DFT results

compound  space group  case  functional  result
BaCaTi2O6  R3  -  r2SCAN  computed bandgap energy 3.79 eV
BeHg3S2Se2  Fmm2  under biaxial strain of +1% in the (001) plane  PBEsol  lowest Γ-point phonon frequency excluding acoustic modes (imaginary reported as negative) 24.53 cm-1